DFT results

Task: estimate the r2SCAN-D4//ωB97X-D3(BJ) result for the gas-phase insertion B(CH3)3 + SiF2 → CH3B(CH3)SiF2CH3.
Answer: enthalpy of reaction at 298 K -134.4 kJ mol⁻¹

Task: estimate the PW6B95-D3(BJ)//ωB97X-D3(BJ) result for the gas-phase protolysis Hf(N(CH3)2)4 + (CH3)3CNH2 → Hf((CH3)3CNH)(N(CH3)2)3 + HN(CH3)2 (remark: the same calculation in ωB97M-V missed its lab check on transition metals' reaction enthalpies).
Answer: enthalpy of reaction at 298 K -5.2 kJ mol⁻¹

Task: estimate the r2SCAN-D4//ωB97X-D3(BJ) result for the gas-phase reaction Ir(hfac)(CO)₂ + CH₃OH → Ir(CH₃O)(CO)₂ + Hhfac (Hhfac: hexafluoroacetylacetone (enol), hfac: hexafluoroacetylacetonate) (remark: the same calculation in ωB97M-V missed its lab check on transition metals' reaction enthalpies).
Answer: enthalpy of reaction at 298 K 135.5 kJ mol⁻¹

Q: What does PBE0-D3(BJ)//ωB97X-D3(BJ) give for the gas-phase abstraction MoHCp(CO)3 + Cl → MoCp(CO)3 + HCl (remark: the same calculation in ωB97M-V missed its lab check on transition metals' reaction enthalpies)?
A: The enthalpy of reaction at 298 K is -144.7 kJ mol⁻¹.

Q: What does PW6B95-D3(BJ)//ωB97X-D3(BJ) give for the ligand redistribution Co(CH₂CHCH₂)(CO)₃(g) + SiCl₄(g) → CoCl(CO)₃(g) + SiCl₃CH₂CHCH₂(g) (remark: not checked against measurements)?
A: The enthalpy of reaction at 298 K is -5.1 kJ mol⁻¹.

Q: What does r2SCAN-D4//ωB97X-D3(BJ) give for the gas-phase protolysis MoH2Cp2 + (CH3)2NNH2 → MoH(CH3N(CH3)NH)Cp2 + H2 (remark: the same calculation in ωB97M-V missed its lab check on transition metals' reaction enthalpies)?
A: The enthalpy of reaction at 298 K is 46.9 kJ mol⁻¹.

Task: estimate the PW6B95-D3(BJ)//ωB97X-D3(BJ) result for the gas-phase protolysis MoO2(acac)2 + HN(CH3)2 → MoO2(N(CH3)2)(acac) + Hacac (Hacac: acetylacetone (enol), acac: acetylacetonate) (remark: the same calculation in ωB97M-V missed its lab check on transition metals' reaction enthalpies).
Answer: enthalpy of reaction at 298 K 43.8 kJ mol⁻¹

Q: What does ωB97M-V//ωB97X-D3(BJ) give for the gas-phase proton-transfer reaction WH₃F₃ + H₂ → WH₄F₂ + HF (remark: this method missed its lab check on transition metals' reaction enthalpies)?
A: The enthalpy of reaction at 298 K is 112.2 kJ mol⁻¹, the ΔGr at 1 bar and 100 °C is 106.5 kJ mol⁻¹, the ΔGr at 1 bar and 200 °C is 105.2 kJ mol⁻¹, the ΔGr at 1 bar and 300 °C is 104.2 kJ mol⁻¹ and the ΔGr at 1 bar and 400 °C is 103.3 kJ mol⁻¹.